{"compound": "Si8Ta2TiV", "space_group": "#8", "method": "DFT-PBEsol", "mean atomic volume [A^3/atom]": 14}
{"compound": "Al3As2InN2", "space_group": "#6", "method": "DFT (LDA)", "remark": "doubtful: it includes the strain energy of another functional's geometry", "formation energy per atom [eV per atom]": -0.6}
{"compound": "Al3C3Zn (11-20)", "space_group": "#160", "system": "6.8 Å thick layer", "method": "DFT (r2SCAN)", "remark": "doubtful: it includes the strain energy of another functional's geometry", "surface formation energy [J m⁻²]": 1.9}
{"compound": "N2OSiTi", "space_group": "#8", "method": "DFT-PBE", "calculated density [g/cc]": 2.990, "nearest-neighbor distance averaged over all atoms [Å]": 1.731, "cell parameter a [Å]": 5.364, "b [Å]": 9.617, "unit-cell parameter c [Å]": 5.238, "β angle of the conventional unit cell [°]": 99.60}
{"compound": "Ge3N8Si2Sn", "space_group": "#6", "system": "neutral germanium monovacancy (site 2 of 3), 28-atom supercell, referenced to the pure elements", "method": "DFT-PBE", "ΔEf [eV]": 8.8}
{"compound": "Co3GeMo3Si2Sn", "space_group": "#6", "method": "DFT-PBEsol", "mean atomic volume [A^3/atom]": 14}
{"compound": "InSbTe3", "system": "Pb substituting for Sb in a sheet, 25% Pb", "method": "DFT-PBE", "remark": "doubtful", "work function Φ [eV]": 4.8}
{"compound": "MoPt", "space_group": "Pmma", "system": "(100) surface, 9.0 Å film", "method": "DFT-PBE", "surface formation energy [J m⁻²]": 2.3}
{"compound": "SnSe2", "space_group": "Fd-3m", "system": "(001) surface, 5.5 Å film", "method": "DFT (r2SCAN)", "calculated bandgap energy [eV]": 0.9, "observed": "bulk SnSe2 (phase not stated): band gap 1.0 eV (single crystal, indirect, forbidden transitions, optical absorption)"}
{"compound": "ferroelectric LiTaO3", "space_group": "R3c", "system": "(11-20) surface, 10.3 Å film", "method": "DFT-PBE", "ionization potential [eV]": 6.9}
{"compound": "Ni2Rh3Y", "space_group": "#65", "method": "DFT-PBE", "mean atomic volume [A^3/atom]": 16}
{"compound": "Ge3Mn6NdSi3", "space_group": "#156", "method": "MACE-MPA-0 (machine-learned potential)", "G_VRH [GPa]": 81.83, "polycrystalline Young's modulus (Hill) [GPa]": 199.9, "highest zone-center phonon frequency of the computed cell [cm⁻¹]": 378.4, "ΔE_mix vs. P6/mmm NdMn6Ge6 and P6/mmm NdMn6Si6 [meV per atom]": 14.01, "Voigt-Reuss-Hill Poisson ratio ν_VRH": 0.221, "longitudinal sound velocity vl (polycrystalline) [km/s]": 5.751}
{"compound": "alpha-cesium chloride", "space_group": "#221", "system": "neutral interstitial oxygen atom, 32-atom supercell", "method": "SCAN", "calculated widest gap in the density of states around EF [eV]": 4.025, "calculated electronic gap between occupied and empty levels [eV]": 4.025, "observed": "undoped CsCl (Pm-3m): band gap 8.3 eV"}
{"compound": "InAl3N4", "space_group": "P3m1", "system": "Zn substituting for Al (site 1 of 3), 1 in 12", "method": "DFT (r2SCAN)", "substitutional energy [eV]": 4.5}
{"compound": "C54-titanium disilicide (001)", "system": "8.5 Å thick layer", "method": "DFT-PBEsol", "nearest-neighbor distance averaged over all atoms [Å]": 2.510, "slab thickness d between the centres of the outermost atoms [Å]": 6.412, "minimum nearest-neighbour distance [Å]": 2.487}
{"compound": "Ag2Au", "space_group": "#164", "method": "PET-OMat-S (machine-learned potential)", "mean atomic volume [A^3/atom]": 18}
{"compound": "GeSiO4", "space_group": "I41md", "method": "DFT-PBEsol", "mean atomic volume [A^3/atom]": 9}
{"compound": "Sb4Se3Te3", "space_group": "#6", "method": "PBE+D3(BJ)", "formation energy per atom [eV per atom]": -0.2}
{"compound": "HfZrO4", "space_group": "P21/m", "system": "neutral Zr-on-Hf antisite, 24-atom cell, from the pure elements", "method": "SevenNet-l3i5 (machine-learned potential)", "ΔEf [eV]": 0.6}
{"compound": "La2Co3", "space_group": "Cmce", "system": "(110) surface, 6.4 Å film", "method": "DFT (r2SCAN)", "remark": "doubtful", "work function Φ [eV]": 3.0}
{"compound": "NiB", "space_group": "Cmcm", "system": "neutral H interstitial, 24-atom cell, B-rich", "method": "PET-MAD-S 1.6 (machine-learned potential)", "ΔEf [eV]": 1.5}
{"compound": "HfTiO4", "space_group": "P2/c", "system": "(001) surface, 10.1 Å film", "method": "DFT (r2SCAN)", "remark": "doubtful: it includes the strain energy of another functional's geometry", "surface formation energy [J m⁻²]": 1.3}
{"compound": "GeSi", "space_group": "#166", "system": "neutral germanium monovacancy, 64-atom supercell", "method": "DFT-PBEsol", "average nearest-neighbor outward relaxation at the defect site [Å]": -0.327, "maximum host-atom displacement [Å]": 0.330}
{"compound": "CsRbCl2", "space_group": "P4/mmm", "method": "vdW-DF-cx", "calculated bandgap energy [eV]": 5.3}
{"compound": "AlBNP (11-20)", "space_group": "#156", "system": "6.3 Å thick layer", "method": "DFT-PBEsol", "remark": "doubtful: it includes the strain energy of another functional's geometry", "surface formation energy [J m⁻²]": 1.4}
{"compound": "zinc metastannate (ZnSnO3)", "space_group": "#155", "system": "bismuth-on-tin substitution, 1/8 substitution", "method": "DFT-PBEsol", "remark": "doubtful", "total spin magnetic moment of the cell [Bohr magnetons]": 0.925}
{"compound": "alpha-cadmium diphosphide", "system": "neutral interstitial lithium atom, 24-atom supercell", "method": "DFT (r2SCAN)", "maximum host-atom displacement [Å]": 0.287}
{"compound": "spinel MgGa2O4", "space_group": "Fd-3m", "method": "PBE0@PBE", "calculated bandgap energy [eV]": 5.4}
{"compound": "RuAuGe2", "space_group": "Pmn21", "system": "(100) surface, 5.5 Å film", "method": "DFT-PBEsol", "calculated bandgap energy [eV]": 0.0}
{"compound": "wurtzite AlN", "space_group": "P63mc", "system": "(11-20) surface, 9.4 Å film", "method": "DFT-PBEsol", "remark": "doubtful: it includes the strain energy of another functional's geometry", "surface formation energy [J m⁻²]": 2.4}
{"compound": "H4HfZr", "space_group": "#74", "system": "niobium-on-zirconium substitution (site 2 of 2), 1/4 substitution", "method": "DFT (r2SCAN)", "density of electronic states g(E) within roughly 0.4 eV on either side of the Fermi level [states/eV per atom]": 0.267}
{"compound": "γ′-Fe4C", "space_group": "Pm-3m", "method": "DFT-PBE", "density of electronic states g(E) within roughly 0.4 eV on either side of the Fermi level [states/eV per atom]": 0.979, "spin polarization ratio near the Fermi energy [%]": -51.29, "maximum site-projected spin moment [Bohr magnetons]": 3.037}